{"compound": "YTi2Ru3", "space_group": "P4/mmm", "system": "(110) surface, 4.4 Å film", "method": "DFT-r2SCAN", "mean distance to the nearest neighbour [Å]": 2.520, "distance between the film's outermost nuclei [Å]": 2.703, "shortest distance between two atoms [Å]": 2.416}